DFT results

1. Ta3W5 (space group P4/mmm): r2SCAN E_f -0.12 eV/atom
2. KSb(CO3)2 (space group C2/c): r2SCAN E_f -1.53 eV/atom
3. LaCoRhAs2 (space group P4/nmm): r2SCAN E_f -0.93 eV/atom
4. RhIr7 (space group Fm-3m): r2SCAN E_f -0.01 eV/atom
5. RuOI2 (space group Immm): r2SCAN+rVV10 E_f -0.48 eV/atom
6. Y2Rh3In (space group P-3m1): r2SCAN E_f -0.82 eV/atom
7. ZrNi15Sn4 (space group P4/mmm): r2SCAN E_f -0.19 eV/atom
8. LiPuSe2 (space group R-3m): r2SCAN E_f -1.76 eV/atom
9. Pa6NCl15 (space group Im-3m): r2SCAN+rVV10 E_f -2.06 eV/atom
10. Pr2Mn2O3Se2 (space group I4/mmm): r2SCAN E_f -2.44 eV/atom
11. Sc2PaMoO8 (space group Cmmm): r2SCAN E_f -3.31 eV/atom
12. FrAlCr2O8 (space group P-3m1): r2SCAN+U E_f -2.15 eV/atom